Calculated properties

peroxide state of self-trapped holes (charge +2) in amorphous In-Ga oxide with cation ratio In:Ga = 2:1, in the few-Å vicinity of a VBM O atom, initially threefold coordinated by In (2.06, 2.10, 2.28 Å) / HISS (remark: a learned potential made the glass; not checked against measurements, and a related check on crystals missed; a single hole may be bound too weakly; one site in one model) / effective electron correlation energy (U) -0.43 eV
gas-phase ion-pair formation e⁻ + Ru(dmbd)(CO)3 → Ru(CO)3⁻ + dmbd⁺ + e⁻, dmbd: 2,3-dimethylbutadiene / PBE0-D3(BJ)//ωB97X-D3(BJ) (remark: not checked against measurements) / Eth (thermochemical, 0 K) 9.29 eV
gas-phase ion-pair dissociation e⁻ + ClCO → CCl⁺ + O⁻ + e⁻ / PBE0-D3(BJ)//ωB97X-D3(BJ) (remark: not checked against measurements) / Eth (thermochemical, 0 K) 15.00 eV
amorphous In-Ga-Zn oxide (In:Ga:Zn = 4:2:3), Zn atom (bonded to 5 O; 3.91 Å from the defect) at an O vacancy (charge 0; the missing O was bonded to 1 In, 1 Ga and 2 Zn; nearest metals Ga at 1.7 Å, Zn at 1.9 Å, Zn at 2.0 Å, In at 2.9 Å and Ga at 3.2 Å) / LAK on r2SCAN geometries (remark: such values missed their lab check; a learned potential made the glass) / ⁶⁷Zn NQCC (C_Q) 7.4 MHz
a-InGaZnO (In:Ga:Zn = 1:1:2), O atom (bonded to 1 Ga and 2 Zn; 3.70 Å from the defect) at an O vacancy (charge +2; the missing O was bonded to 1 In, 1 Ga and 2 Zn; nearest metals Zn at 2.4 Å, Zn at 2.4 Å, Ga at 2.6 Å, Zn at 3.3 Å and Ga at 3.4 Å) / DFT-r2SCAN (remark: such values missed their lab check; a learned potential made the glass; includes a lasting rearrangement of the glass) / C_Q (e²qQ/h) of ¹⁷O 4.70 MHz / ηQ 0.46
clean W(110) surface, F atom (bonded to 2 W of the surface) of reacted SiF4 (split into F3Si (on W) and F (on W)), at a coverage of 0.88/nm² / PBEsol ΔSCF on r2SCAN+rVV10 geometries (remark: not checked against measurements; other products may be lower) / F 1s BE shift (after adding the work function of the surface without adsorbates, reference: F attached to Si in SiF4 vapor) -5.29 eV
InGaZnO4 (amorphous, low density, 5.53 g/cm³), O atom (bonded to 1 In, 2 Ga and 1 Zn; 3.71 Å from the defect) at interstitial H (charge -1; as a hydroxyl; nearest metals In at 2.6 Å, In at 2.7 Å, In at 2.9 Å, Ga at 3.1 Å and In at 3.3 Å) / DFT-r2SCAN (remark: not checked against measurements; a learned potential made the glass; metals trap two of the electrons, and in HSE06 such forms are almost never as stable as charge +1; without the cell's charged background, about 0.2 eV higher per unit of positive charge; with the core hole its sign may differ) / initial-state contribution to the O 1s binding energy shift from the average over O atoms in the defect-free film 0.31 eV / defect-induced initial-state shift in the O 1s binding energy of the same atom -0.04 eV
gaseous Si(NEtMe)(OMe)3, name: (ethylmethylamino)trimethoxysilane / binary-encounter-Bethe (BEB) theory on Hartree-Fock orbitals with an ωB97M-V threshold (remark: not checked against measurements) / total electron ionization cross section at 70 eV 24.7 Å² / total electron ionization cross section at 100 eV 24.7 Å² / total electron ionization cross section at 200 eV 20.2 Å² / total electron ionization cross section at 500 eV 12.1 Å² / total electron ionization cross section at 1000 eV 7.41 Å²